First-principles data

Task: estimate the HSE06 result for Co at the Si position in sinoite (disilicon dinitride oxide) (charge +1, spin 3, about C1 symmetry, nucleus: Co with 1 O at 1.74 Å and 3 N at 1.80 to 1.91 Å, part of the defect and with the most spin) (remark: not checked against measurements).
Answer: quadrupole coupling eQVzz/h of ⁵⁹Co 85.9 MHz and field-gradient asymmetry η 0.69